Calculated properties

Compound; Case; Method; Remark; Result
hydroxylated hexagonal La₂O₃(0001) with a surface OH concentration of 10.0 × 10¹⁴ cm⁻²; O atom (bonded to Mo) of intact adsorbed MoO2Cl2, coverage = 0.83/nm2; HSE06 ΔSCF on r²SCAN+rVV10 geometries; "its lab check passed, but had no case like this; one of several forms of this termination; the surface is metastable, as it has a lower form; partly dissociated, with a bond stretched by over 18%; a bond of the surface opens; a little less sure, as it converged slowly"; O 1s core ionization energy (relative to the vacuum level of the surface with no adsorbate, calibrated using one experimental peak) 534.36 eV
amorphous oxide of Ga and Zn in the atomic ratio 1:1; "Ga atom (bonded to 4 O; 3.55 Å from the defect) at an O vacancy holding one H (charge -1; as H on metal; the missing O was bonded to 2 Ga and 1 Zn; nearest metals Ga at 1.7 Å, Ga at 2.0 Å, Zn at 2.2 Å, Ga at 3.6 Å and Ga at 3.6 Å)"; LAK on r²SCAN geometries; "such values missed their lab check; a learned potential made the glass; metals trap two of the electrons"; ⁷¹Ga NMR quadrupolar coupling parameter C_Q -21.7 MHz